Computed values

* FeRhSi2 in P4/mmm: PBEsol heat of formation -0.56 eV atom⁻¹